Computed values

Calculations on the (La_Al–Y_Al) defect complex in sapphire (aluminium oxide) (charge -1, spin 1/2, about C1 symmetry, nucleus: O with 3 Al at 1.78 to 1.97 Å and 1 La at 2.18 Å, 3.19 Å from the atom with the most spin) with HSE06 hybrid DFT yield a ¹⁷O HFC principal value A_ii (lowest in magnitude) of -52.9 MHz, an oxygen-17 hyperfine interaction tensor eigenvalue with the middle absolute value of -53.7 MHz, a ¹⁷O principal hyperfine coupling constant (largest in magnitude) of -74.7 MHz and a core-polarization contribution to the ¹⁷O isotropic hyperfine coupling constant of 4.32 MHz. With HSE06 hybrid DFT, we obtain for the (N_O–Ta_Hf) defect complex in monoclinic hafnium dioxide (charge +1, spin 1/2, on the O site with 3 Hf at a mean 2.08 Å, about C1 symmetry, nucleus: O with 1 Ta at 2.17 Å and 3 Hf at 2.18 to 2.29 Å, 2.85 Å from the atom with the most spin) (remark: this charge is never the stable one) a ¹⁷O HFC principal value A_ii (lowest in magnitude) of -4.01 MHz, an oxygen-17 hyperfine interaction tensor eigenvalue with the middle absolute value of -4.14 MHz, a ¹⁷O principal hyperfine coupling constant (largest in magnitude) of -15.2 MHz and a core-polarization contribution to the ¹⁷O isotropic hyperfine coupling constant of 2.76 MHz.